DFT results

* a-InGaZnO4 model prepared by cooling at 270 K/ps, O atom (bonded to 2 In and 1 Zn at 1.95 to 2.11 Å), pristine structure from quench run 5: LAK on r2SCAN geometries (remark: such values missed their lab check; a learned potential made the glass) ¹⁷O NMR quadrupolar coupling parameter C_Q 4.62 MHz